With PBEsol, we obtain for a neutral Si-on-Te antisite in a sheet of Si2Te3 (30-atom cell) an average DOS within approximately ±0.4 eV of the Fermi level of 0.307 states/eV per atom.
With N12, we obtain for a Na<sub>In</sub> center (6-fold site) in In<sub>3</sub>S<sub>4</sub> in I4<sub>1</sub>/amd (substituted fraction x = 1/12) an average DOS within approximately ±0.4 eV of the Fermi level of 0.208 states/eV per atom.